Simulation summary

r2SCAN+rVV10 gives IrAsSe in Pca21 a calculated minimum direct band gap of 1.66 eV. G0W0 with spin-orbit coupling gives W$_2$TeSe$_3$ in Cmce, no. 64 a calculated VBM–CBM gap of 1.27 eV. r²SCAN gives Cs2GeTe2S in C2/m a heat of formation of -0.92 eV atom⁻¹. PBEsol predicts that ScTiC (scandium titanium carbide) in F$\bar{4}$3m, no. 216 has a heat of formation of -0.56 eV atom⁻¹. r²SCAN gives AcRhSi$_3$ (actinium rhodium silicide) in Cmmm, no. 65 a heat of formation of -0.63 eV atom⁻¹. HSE06 gives Ga$_2$TiS$_4$ (gallium titanium sulfide) in P3m1, no. 156 a heat of formation of -1.04 eV atom⁻¹. r²SCAN gives CaHo$_4$N$_4$ (calcium holmium nitride) in P2/m, no. 10 (remark: 4f moments left out; the magnetic order is undecided) a maximum atomic magnetic moment μ$_{max}$ of 0.04 μB, a magnetization of 0.04 T and a magnitude of the spin polarisation P at the Fermi energy of 47 %. r²SCAN predicts that the (0001) surface of Al3BC3 in P-3c1 (remark: may be polar) has a surface energy γ of 2.18 J/m2.